Simulation summary

BaTe$_3$(001)/Cu$_3$TaS$_4$(100) heterojunction by r2SCAN+rVV10 with HSE06 band edges => valence band step from Cu$_3$TaS$_4$ to BaTe$_3$ -0.56 eV, conduction band step from Cu$_3$TaS$_4$ to BaTe$_3$ -2.02 eV
Fm-3m ErAs(100) on Pnma MgB4(101) by r2SCAN+rVV10 (remark: this method failed a lab check: work of separation) => work of separation 1.57 J m-2
trigonal Si$_3$N$_4$(10$\bar{1}$0)/GaSe(0001) (P6$_3$/mmc) heterojunction by r2SCAN+rVV10 with HSE06 band edges => valence band step from GaSe to Si$_3$N$_4$ -0.27 eV, conduction band step from GaSe to Si$_3$N$_4$ 4.08 eV
RuAl(100)/CrN(100) by r2SCAN+rVV10 => minimum atom–atom distance between film and substrate 2.02 Å, interface dipole barrier 0.70 eV
a-B$_{0.6}$Si$_{0.4}$N$_{1.13}$ on a 3C-SiC substrate by r2SCAN with hybrid band edges (remark: a learned potential made the glass; this method failed its lab check) => conduction band step from 3C-SiC to B$_{0.6}$Si$_{0.4}$N$_{1.13}$ 2.772 eV, valence band step from B$_{0.6}$Si$_{0.4}$N$_{1.13}$ to 3C-SiC -0.095 eV
a-Si$_{0.8}$Er$_{0.2}$O$_{1.9}$ on a GaN substrate by dielectric-dependent PBE0 (remark: a learned potential made the glass; 4f levels left out) => theoretical band gap of the dielectric 8.376 eV
amorphous Y0.6Al0.4O0.91N0.39 on Si by r2SCAN with hybrid band edges (remark: a learned potential made the glass; this method failed its lab check) => conduction band step from Si to Y$_{0.6}$Al$_{0.4}$O$_{0.91}$N$_{0.39}$ 1.433 eV, valence band step from Y$_{0.6}$Al$_{0.4}$O$_{0.91}$N$_{0.39}$ to Si 1.738 eV
LiB$_3$O$_5$(210)/SiO$_2$(101) (P4$_1$2$_1$2) heterojunction by r2SCAN+rVV10 with HSE06 band edges => valence band step from SiO$_2$ to LiB$_3$O$_5$ -0.12 eV, conduction band step from SiO$_2$ to LiB$_3$O$_5$ 0.75 eV
ScB12 on GaN(10-10) by r2SCAN with HSE06 band edges (remark: this method failed its lab check) => Schottky barrier Φ$_n$ 0.62 eV, Schottky barrier Φ$_p$ 2.53 eV
BaPt in contact with a-HfO$_2$ by DFT (r2SCAN) (remark: a learned potential made the glass; this method failed a lab check: effective work function on HfO₂) => WF_eff 3.256 eV
substitutional Be on the Ga site at the Au(001)/GaAs(001) interface, impurity sheet density 1.56×10¹⁴ cm⁻² by hybrid DFT (HSE06) (remark: a nearly equal site gives another shift; an idealized interface; the same calculation in r2SCAN failed its lab check on Si and Ge) => substitutional impurity energy on the gallium site in the bulk region of GaAs, referenced to the principal interface site 0.54 eV, E$_{rel}$ (replacing Ga, GaAs atomic layer 3, ref. main interface site) 0.00 eV, energy difference ΔE for Ga-site substitution in the first GaAs atomic layer, measured from the main interface site 0.02 eV
largely disordered Pb$_3$Mo in contact with a-HfO$_2$, with 4.5 O/nm² at the interface by DFT (r2SCAN) (remark: a learned potential made the glass) => vacuum work function of the electrode cleaved from the insulator 4.531 eV
trigonal La$_2$O$_3$(0001)/BiI$_3$(0001) by r2SCAN+rVV10 => work of separation 0.27 J m-2, minimum atom–atom distance between film and substrate 3.24 Å, interface dipole barrier 0.04 eV
Co$_2$Si deposited on Si(100), with Ge segregated at the interface by r2SCAN with HSE06 band edges (remark: this method failed its lab check) => Schottky barrier Φ$_n$ 0.55 eV, Schottky barrier Φ$_p$ 0.56 eV
TaAl$_3$ deposited on GaN(0001) by DFT (r2SCAN) => interfacial energy σ -0.53 J m-2
TaSi$_2$(0001)/Ta$_2$AlC(0001) by r2SCAN+rVV10 => work of separation 5.25 J m-2, minimum atom–atom distance between film and substrate 2.53 Å, work function of TaSi$_2$ minus that of Ta$_2$AlC -0.88 eV
LaPb$_3$(100)/AgCl(100) by r2SCAN+rVV10 with HSE06 band edges (remark: this method failed a lab check: a barrier's change between two metals on one substrate) => Schottky barrier Φ$_n$ 0.22 eV, Schottky barrier Φ$_p$ 2.14 eV
Fm-3m MgSe(100) on R-3m GeSb2Te4(0001) by r2SCAN+rVV10 with HSE06 band edges => valence band step from GeSb$_2$Te$_4$ to MgSe -0.84 eV
Pm-3m TmAu(110) on I41/amd CaCrO4(101) by r2SCAN+rVV10 with HSE06 band edges (remark: this method failed a lab check: a barrier's change between two metals on one substrate; 4f levels left out) => Schottky barrier Φ$_n$ 0.22 eV, Schottky barrier Φ$_p$ 3.34 eV
ZnAl$_2$S$_4$(110)/Cu$_2$O(110) by r2SCAN+rVV10 => work of separation 1.08 J m-2, minimum atom–atom distance between film and substrate 1.78 Å, interface dipole barrier 0.93 eV
AgAlS$_2$(110)/cubic ZnS(110) heterojunction by hybrid DFT (HSE06) (remark: this method missed its lab check) => valence band step from ZnS to AgAlS$_2$ 0.31 eV, conduction band step from ZnS to AgAlS$_2$ 0.09 eV
HfN(100)/rhombohedral CuAlO$_2$(01$\bar{1}$2) by r2SCAN+rVV10 (remark: this method failed a lab check: work of separation) => work of separation 1.22 J m-2
Ba$_3$In$_2$O$_6$(001)/BaHBr(001) by r2SCAN+rVV10 => work of separation 0.29 J m-2, minimum atom–atom distance between film and substrate 3.32 Å, interface dipole barrier -0.44 eV
CdSnP$_2$(110)/CuBr(110) heterojunction by r2SCAN+rVV10 with dielectric-dependent hybrid r2SCAN band edges (remark: not checked against measurements) => valence band step from CuBr to CdSnP$_2$ 0.44 eV, conduction band step from CuBr to CdSnP$_2$ -0.94 eV